Simulation summary

Formula & Symmetry & Case & Method & Average displacement of first-nearest-neighbor atoms away from the defect site [angstrom] & Largest displacement of a host atom [angstrom] \\
\hline
ZnSnSb2 & I-42d & neutral Sn-on-Zn antisite, 32-atom cell & DFT (PBEsol) & 0.215 & 0.216 \\
YPtGa3 & I-4m2 & neutral V_Ga center (4-fold site), 25 atoms per supercell & r2SCAN meta-GGA & -0.592 & 0.595 \\
defect chalcopyrite CdAl2S4 & I-4 & neutral Al vacancy (site 2 of 2), 35-atom cell & DFT (PBEsol) & -0.010 & 0.088 \\
Heusler FeCo2Ge & Fm-3m & neutral Fe-on-Co antisite, 32-atom cell & DFT (PBEsol) & -0.011 & 0.017 \\
GeSi5N8 & R-3m & neutral N vacancy (next to 4 Si), 28-atom cell & DFT (PBE) & 0.033 & 0.052 \\
Te & C2 & neutral V_Te center (site 1 of 2), 24-atom simulation cell, -2% equibiaxial strain parallel to (11-20) & PBE+D3(BJ) & -0.103 & 0.370 \\
IrCu2Al3 & Cmmm & neutral V_Ir center, 24 atoms per supercell & DFT (PBEsol) & -0.112 & 0.157 \\
Cd5ZnSe3Te3 & Cm & neutral Se_Te center (next to 3 Cd and 1 Zn), 36 atoms per supercell & r2SCAN meta-GGA & -0.133 & 0.153 \\
SnGe3Si2N8 & Pm & neutral V_Ge center (site 3 of 3), 28 atoms per supercell & r2SCAN meta-GGA & 0.049 & 0.215 \\
Cu2Al3 & P-3m1 & neutral Al_Cu center, 30 atoms per supercell & DFT (PBE) & 0.050 & 0.136 \\
Sc3InN4 & Pmmm & neutral V_Sc center (site 2 of 2), 32 atoms per supercell & DFT-LDA & 0.135 & 0.141 \\
W4S7Se & P3m1 & neutral V_S center (site 1 of 7), 48 atoms per supercell & PBE+D3(BJ) & -0.044 & 0.049 \\
ZnAl & R-3m & neutral Al_Zn center, 50 atoms per supercell & DFT (PBE) & 0.008 & 0.029 \\
Cd5ZnSe6 & R3 & neutral V_Se center (site 1 of 4), 24 atoms per supercell & DFT (PBE) & -0.274 & 0.725 \\
Al6PN2As3 & P31m & neutral V_N center, 36 atoms per supercell & r2SCAN meta-GGA & 0.039 & 0.528 \\
BaHg & Pm-3m & neutral V_Hg center, 32 atoms per supercell & r2SCAN meta-GGA & 0.036 & 0.036 \\
Ge3Si7 & C2 & neutral V_Ge center (site 2 of 2), 40 atoms per supercell & DFT (PBE) & -0.365 & 0.497 \\
paraelectric SbSI & - & neutral V_Sb center, 24 atoms per supercell & r2SCAN+D3(BJ) & -0.367 & 0.923 \\
Ta2NbWAl12 & Pmmm & neutral V_Al center (site 6 of 6), 32 atoms per supercell & DFT (PBEsol) & -0.063 & 0.138 \\
L10 AuCu & P4/mmm & neutral Au vacancy, 32-atom cell & DFT (PBE) & -0.060 & 0.084 \\
Pt2Si & P31m & neutral Si vacancy (9-fold site), 27-atom cell & DFT (PBEsol) & -0.047 & 0.249 \\
In4P2AsSb & Amm2 & neutral In_Sb center, 32 atoms per supercell & r2SCAN meta-GGA & 0.003 & 0.267 \\
RuAl & R-3m & neutral Ru_Al center, 32-atom simulation cell, -1.5% equibiaxial strain parallel to (111) & DFT (PBEsol) & -0.002 & 0.025 \\
Hg2Zn2S3Se & P3m1 & neutral V_Hg center (next to 1 S and 3 Se), 32 atoms per supercell & DFT (PBEsol) & -0.335 & 0.404 \\